AgNiF6 (P21/c), at 600 K
functional: r2SCAN+U
median MFP of heat-carrying phonons: 10 nm
median phonon group velocity (heat-carrying modes): 3.0 km/s
median τ_ph (heat carriers): 3.3 ps

Ba5In4Te4S7 (Imm2), at 300 K
functional: r2SCAN+rVV10
median MFP of heat-carrying phonons: 18 nm
median phonon group velocity (heat-carrying modes): 1.4 km/s
median τ_ph (heat carriers): 12 ps

eta-uranium trioxide, at 600 K
functional: r2SCAN
median MFP of heat-carrying phonons: 7.3 nm
median phonon group velocity (heat-carrying modes): 2.1 km/s
median τ_ph (heat carriers): 3.2 ps

Hf3GeO8 (P-43m), at 600 K
functional: r2SCAN
median MFP of heat-carrying phonons: 14 nm
median phonon group velocity (heat-carrying modes): 3.1 km/s
median τ_ph (heat carriers): 4.3 ps

Cu2ScInO4 (P-3m1), at 600 K
functional: r2SCAN
median MFP of heat-carrying phonons: 59 nm
median phonon group velocity (heat-carrying modes): 3.1 km/s
median τ_ph (heat carriers): 17 ps

TlCr3S5 (C2/m), at 600 K
functional: r2SCAN
median MFP of heat-carrying phonons: 3.7 nm
median phonon group velocity (heat-carrying modes): 2.1 km/s
median τ_ph (heat carriers): 1.8 ps

vanadium(II) fluoride (VF2) (P42/mnm), at 600 K
functional: r2SCAN+U
median MFP of heat-carrying phonons: 9.0 nm
median phonon group velocity (heat-carrying modes): 2.9 km/s
median τ_ph (heat carriers): 2.6 ps

Sc4Ti3O12 (P1), at 300 K
functional: r2SCAN
median MFP of heat-carrying phonons: 17 nm
median phonon group velocity (heat-carrying modes): 4.4 km/s
median τ_ph (heat carriers): 3.9 ps

Mn2CrSbO6 (P21/c), at 300 K
functional: r2SCAN+U
median MFP of heat-carrying phonons: 47 nm
median phonon group velocity (heat-carrying modes): 3.5 km/s
median τ_ph (heat carriers): 12 ps

KPd2O3 (R-3m), at 600 K
functional: r2SCAN
median MFP of heat-carrying phonons: 13 nm
median phonon group velocity (heat-carrying modes): 2.8 km/s
median τ_ph (heat carriers): 4.7 ps

Pd3V2S8 (P-3m1), at 300 K
functional: r2SCAN+rVV10
median MFP of heat-carrying phonons: 45 nm
median phonon group velocity (heat-carrying modes): 1.6 km/s
median τ_ph (heat carriers): 24 ps

SbS2 (C2/m), at 300 K
functional: r2SCAN+rVV10
median MFP of heat-carrying phonons: 9.2 nm
median phonon group velocity (heat-carrying modes): 1.9 km/s
median τ_ph (heat carriers): 4.8 ps

Ge2TeSe (R3m), at 600 K
functional: r2SCAN+rVV10
median MFP of heat-carrying phonons: 6.5 nm
median phonon group velocity (heat-carrying modes): 1.5 km/s
median τ_ph (heat carriers): 4.2 ps

magnesium nitride (Mg3N2) (P63/mmc), at 600 K
functional: r2SCAN
median MFP of heat-carrying phonons: 5.4 nm
median phonon group velocity (heat-carrying modes): 4.9 km/s
median τ_ph (heat carriers): 1.0 ps

BeIn2Se4 (I-42m), at 600 K
functional: r2SCAN+rVV10
median MFP of heat-carrying phonons: 48 nm
median phonon group velocity (heat-carrying modes): 2.0 km/s
median τ_ph (heat carriers): 19 ps

SrGaAlS4 (P4/nbm), at 600 K
functional: r2SCAN
median MFP of heat-carrying phonons: 7.8 nm
median phonon group velocity (heat-carrying modes): 2.6 km/s
median τ_ph (heat carriers): 2.4 ps

BaMn2O4 (P21/m), at 300 K
functional: r2SCAN+U
median MFP of heat-carrying phonons: 9.8 nm
median phonon group velocity (heat-carrying modes): 3.1 km/s
median τ_ph (heat carriers): 3.5 ps

Zn3WN4 (I-42m), at 300 K
functional: r2SCAN
median MFP of heat-carrying phonons: 180 nm
median phonon group velocity (heat-carrying modes): 2.9 km/s
median τ_ph (heat carriers): 47 ps

GaCr3TiSe8 (R3m), at 300 K
functional: r2SCAN
median MFP of heat-carrying phonons: 130 nm
median phonon group velocity (heat-carrying modes): 2.4 km/s
median τ_ph (heat carriers): 45 ps

strontium orthostannate (Sr2SnO4) (P42/ncm), at 300 K
functional: r2SCAN
median MFP of heat-carrying phonons: 4.9 nm
median phonon group velocity (heat-carrying modes): 2.7 km/s
median τ_ph (heat carriers): 2.6 ps

Sr2CaO3 (P-3m1), at 600 K
functional: r2SCAN
median MFP of heat-carrying phonons: 17 nm
median phonon group velocity (heat-carrying modes): 3.3 km/s
median τ_ph (heat carriers): 4.6 ps

TbSF (P4/nmm), at 600 K
functional: r2SCAN
median MFP of heat-carrying phonons: 10 nm
median phonon group velocity (heat-carrying modes): 2.7 km/s
median τ_ph (heat carriers): 3.4 ps

antimony telluride (Sb2Te3) (P-3m1), at 300 K
functional: r2SCAN+rVV10
median MFP of heat-carrying phonons: 18 nm
median phonon group velocity (heat-carrying modes): 1.4 km/s
median τ_ph (heat carriers): 13 ps

Mg5MnSb4 (P3m1), at 300 K
functional: r2SCAN+rVV10
median MFP of heat-carrying phonons: 9.4 nm
median phonon group velocity (heat-carrying modes): 2.1 km/s
median τ_ph (heat carriers): 4.6 ps

Mg5Ni3O8 (R-3m), at 600 K
functional: r2SCAN+U
median MFP of heat-carrying phonons: 26 nm
median phonon group velocity (heat-carrying modes): 4.8 km/s
median τ_ph (heat carriers): 5.8 ps

Na2PtO2 (Immm), at 600 K
functional: r2SCAN
median MFP of heat-carrying phonons: 20 nm
median phonon group velocity (heat-carrying modes): 3.2 km/s
median τ_ph (heat carriers): 6.1 ps

BaYCuFeO5 (P4mm), at 600 K
functional: r2SCAN+U
median MFP of heat-carrying phonons: 5.7 nm
median phonon group velocity (heat-carrying modes): 2.8 km/s
median τ_ph (heat carriers): 2.6 ps

NiMn4O8 (C2/m), at 600 K
functional: r2SCAN+U
median MFP of heat-carrying phonons: 16 nm
median phonon group velocity (heat-carrying modes): 4.0 km/s
median τ_ph (heat carriers): 3.7 ps

CsV3O6(SeO3)2 (P63), at 600 K
functional: r2SCAN
median MFP of heat-carrying phonons: 9.0 nm
median phonon group velocity (heat-carrying modes): 1.8 km/s
median τ_ph (heat carriers): 4.5 ps

Sr3AlN3 (P63/m), at 600 K
functional: r2SCAN
median MFP of heat-carrying phonons: 22 nm
median phonon group velocity (heat-carrying modes): 2.9 km/s
median τ_ph (heat carriers): 6.7 ps

YAlTeO6 (P-31c), at 300 K
functional: r2SCAN
median MFP of heat-carrying phonons: 46 nm
median phonon group velocity (heat-carrying modes): 3.5 km/s
median τ_ph (heat carriers): 12 ps

Bi4MgTe7 (P-3m1), at 300 K
functional: r2SCAN+rVV10
median MFP of heat-carrying phonons: 23 nm
median phonon group velocity (heat-carrying modes): 1.2 km/s
median τ_ph (heat carriers): 17 ps